| Formula | Space group | System | Theory | Remark | Result | experimental value |
|---|---|---|---|---|---|---|
| Ta3Mo2Rh | P4/mmm | - | SCAN | - | mean density of states in a window of roughly ±0.4 eV centred on E_F 0.594 states/eV per atom | - |
| AgAlO2 | Pna21 | Ga substitutional on Ag (GaAg), 12.5% Ga substitution | HISS | - | calculated max. energy gap near E_F 2.197 eV; calculated HOMO-LUMO energy gap ΔE_HL 2.197 eV | undoped AgAlO2 (orthorhombic β, Pna21): band gap 2.95 eV |
| CdHg7S3Te5 | P1 | Bi substitutional on Te (BiTe) (site 1 of 5), 1 out of 10 | r2SCAN | - | lattice parameter a 4.444 Å; cell length b 7.763 Å; lattice constant c 15.59 Å; ⟨d_NN⟩ (dopant site, 4-fold coordination) 2.815 Å; ΔV_atom/V_atom 0.327 % | - |
| (10-10)-oriented TaCrN surface | P31m | 13.1 Å thick film | r2SCAN+rVV10 | doubtful: the run may have ended in a false, metastable or unconverged electronic or spin state | magnetization M 0.63 μB per atom | - |
| NiAu3 | P4/mmm | Li substitutional on Au (LiAu) (next to 12 Au), 1 out of 24 | r2SCAN | - | substitutional energy -1.33 eV | - |
| Zn2CdHg4STe6 | Cm | - | r2SCAN | - | calculated E_gap 0.17 eV | - |
| CaY2ZrO6 | R3 | Lu substitutional on Y (LuY) (site 2 of 2), 1 out of 8 | HSE06 | - | calculated max. energy gap near E_F 6.227 eV; calculated HOMO-LUMO energy gap ΔE_HL 6.227 eV | - |
| (110)-oriented Ti4NO surface | I41md | 12.3 Å thick film | PBEsol | - | mean density of states in a window of roughly ±0.2 eV centred on E_F 1.097 states/eV per atom | - |
| KGa3 | F222 | Al substituting for Ga (5-fold site), 1 in 18 | r2SCAN+SOC | doubtful: it includes the strain energy of another functional's geometry | substitutional energy 0.27 eV | - |
| MgCd2Y3PtCu2 | Amm2 | - | PBEsol | - | formation enthalpy -0.46 eV per atom | - |
| HfPtS4 | P-3m1 | neutral S vacancy (next to 3 Hf), 24-atom cell, from the pure elements | r2SCAN+D3(BJ) | - | energy of formation 4.52 eV | - |
| Zr2RhNiCu2In2 | P-4m2 | neutral Ni-on-Cu antisite defect (NiCu) (site 1 of 2), 32-atom supercell, elemental reference states | HSE06 | doubtful: it includes the strain energy of another functional's geometry | energy of formation -0.33 eV | - |